Computed values

Within DFT-r2SCAN, Cr substituting for Cu at the unstable stacking fault for 1/6[11-2] slip on (111) in Cu (copper) (Fm-3m) is found to have a QTAIM charge of Cr in the site adjacent to the fault plane of 0.74 e, a nearest-neighbour distance of Cr at the site closest to the fault plane of 2.516 angstrom, a Bader charge on Cr in the bulk-like region far from the fault of 0.75 e, a nearest-neighbor distance of Cr far from the fault of 2.56 angstrom and a relaxation volume Ω_rel in the bulk-like region distant from the fault of 3.9 Å^3.